Simulation summary

At the r²SCAN level, the (100) surface plane of yttrium germanide (Y$_2$Ge$_5$) (space group Pmmn) (7.8 Å thick layer) shows a computed bandgap energy of 0.0 eV.

According to PET-OMAD-S (machine-learned potential), barium magnesium bismuth hydride (BaMgBiH) (space group P4/nmm) has a volume of 25 Å³/atom.

According to r²SCAN, rhenium replacing silicon in cubic CaSiO$_3$ perovskite (space group Pm$\bar{3}$m) (1/8 substitution) has an a-axis length of 3.626 Å, a mean dopant–neighbour distance over the 6 closest atoms of 1.948 Å and a ΔV/V (per-atom volumes) of 4.711 %.

According to r²SCAN, a neutral zinc-on-tantalum antisite in intermetallic Ta$_2$MoZn (space group P4/mmm) (32-site supercell) has an average outward relaxation of the first-neighbor shell around the defect of -0.021 Å and a displacement d$_{max}$ of the most displaced host atom of 0.085 Å.

According to LDA, InGa$_5$P$_2$As$_4$ (space group Cm) has a computed largest energy gap near the Fermi level of 0.355 eV and a computed gap between the highest occupied and lowest unoccupied levels of 0.355 eV.

At the r²SCAN level, a (010)-oriented intermetallic BaZn$_2$Al$_5$ surface (space group Immm) (11.0 Å thick layer) shows a surface energy σ of 0.9 J/m2.

According to r²SCAN, the (110) surface of Au5Cu3 (space group P4/mmm) (10.0 Å film) has a DOS near E$_F$ (about ±0.2 eV) of 0.269 states/eV per atom.

According to GGA-PBEsol, the (11$\bar{2}$0) surface plane of rubidium dysprosium oxide (RbDyO$_2$) (space group R$\bar{3}$m) (3.5 Å thick layer) has a magnetic moment of 1.2 μB/atom.

According to r²SCAN, a (11$\bar{2}$0)-oriented intermetallic Ca$_4$PdAu$_2$Ag surface (space group R$\bar{3}$m) (10.1 Å thick layer) has an average nearest-neighbor distance of 2.951 Å, a height difference between the highest and lowest nuclei in the film of 8.024 Å and a minimum atomic pair distance r$_{min}$ of 2.868 Å.

At the r²SCAN level, the (100) surface plane of cerium osmium silicide (CeOsSi$_3$) (space group I4mm) (8.3 Å thick layer) shows a workfunction of 4.2 eV.

According to r²SCAN, zirconium nickel sulfide (Zr$_4$NiS$_8$) (space group C2/m) has a θ$_D$^el of 344.1 K.

At the r²SCAN level, Ta$_2$WGe$_3$Si$_3$ (space group C2) shows a DOS near E$_F$ (about ±0.4 eV) of 0.274 states/eV per atom.

At the HISS level, a 2D sheet of nickel vanadium fluoride (NiV$_2$F$_{12}$) (space group P$\bar{1}$) (1-layer-thick film) (remark: doubtful) shows an effective mass of electrons of 8.50 m_0.

At the r²SCAN level, a (001)-oriented rutile HfO$_2$ surface (9.6 Å thick layer) shows a computed bandgap energy of 4.5 eV. In the lab, bulk HfO2 (monoclinic, P21/c) shows a band gap of 5.7 eV.

At the HSE03 level, a (110)-oriented intermetallic Zr$_2$NbBi surface (space group P4/mmm) (15.5 Å thick layer) (remark: doubtful: it includes the strain energy of another functional's geometry) shows a surface energy σ of 1.3 J/m2.

According to SCAN, a 2D sheet of In$_3$GaTe$_2$Se$_2$ has a computed bandgap energy of 1.4 eV.

At the r²SCAN level, lanthanum nickel germanide (La$_2$Ni$_3$Ge) (space group P$\bar{6}$m2) shows a DOS near E$_F$ (about ±0.2 eV) of 0.653 states/eV per atom.

According to GAM, yttrium replacing indium in rock-salt InP (1/16 substitution) (remark: doubtful) has a substitution energy of -2.3 eV.

According to r²SCAN, zinc replacing indium (site 4 of 4) in In$_6$P$_5$As (space group Pmm2) (1/12 substitution) has a substitution energy of 0.8 eV.

At the vdW-DF-C09 level, a (110)-oriented columbite TiO$_2$ surface (7.0 Å thick layer) shows an electron affinity χ of 4.5 eV. Experiment gives TiO2 (phase not stated) an electron affinity of 4.8 eV (single crystal, (110) face, derived from measured work function minus bulk Fermi level depth, UPS and conductivity).

At the PBEsol+D3(BJ) level, CsRbCuAuCl6 (space group I-4m2) shows a computed bandgap energy of 0.0 eV.

According to GGA-PBEsol, a neutral vacant rhodium site (next to 3 Ga and 6 Pu) in intermetallic PuRhGa (space group P31m) (27-site supercell) (remark: not the ground state) has a DOS near E$_F$ (about ±0.4 eV) of 2.207 states/eV per atom, a spin polarisation in the vicinity of the Fermi level of 69.66 %, a total magnetic moment per cell of 46.33 μB and a maximum site-projected spin moment of 4.738 μB.

At the r²SCAN+D3(BJ) level, indium replacing tin (site 2 of 4) in Sn$_4$GeS$_4$Se$_6$ (space group P3m1) (1/12 substitution) shows an a-axis length of 3.707 Å, a lattice parameter c of 30.57 Å, a mean dopant–neighbour distance over the 6 closest atoms of 2.717 Å and a ΔV/V (per-atom volumes) of -0.028 %.

According to HSE, zirconium titanium molybdenum germanide (ZrTi$_2$MoGe$_2$) (space group P4mm) has a volume of 16 Å³/atom.